First-principles data

Formula; Symmetry; Case; Functional; Remark; Enthalpy of formation [eV atom⁻¹]
Tl2ZnSnSe4; I-42m; -; hybrid DFT (HSE06); -; -0.55
Cu2HgSiTe3S; Cm; -; DFT (PBEsol); -; -0.15
strontium calcium tin oxide (SrCaSnO4); Cmcm; -; SevenNet-l3i5 (machine-learned potential); -; -2.35
nickel gallium selenide (Ni5GaSe2); I4/mmm; -; hybrid DFT (HSE06); doubtful: it includes the strain energy of another functional's geometry; -0.36
In2Ga2SSe3; Pm; sheet, 1 layer; PET-OMat-S+D3(BJ) (machine-learned potential); -; -0.48
Mo2Sc2BC2; P1; -; hybrid DFT (HSE06); -; -0.41
Nb2Cr3C2; C2/m; -; PET-OMat-S (machine-learned potential); -; -0.20
BaSeAsPO8; Cm; -; optB88-vdW; doubtful: it includes the strain energy of another functional's geometry; -1.87